r²SCAN gives Fe4Ni3Pt4 (Immm) a d ln M/d ln V of 0.45 and an inverse volume compressibility of 212 GPa. r²SCAN gives HfV6Sn6 (P6/mmm) a d ln M/d ln V of 5.41 and an inverse volume compressibility of 113 GPa. r²SCAN gives Co3Pt5 (P4/mmm) a d ln M/d ln V of 0.22 and an inverse volume compressibility of 235 GPa. r²SCAN predicts that Zr4TaFe5 (P4/mmm) has a d ln M/d ln V of 2.42 and an inverse volume compressibility of 147 GPa.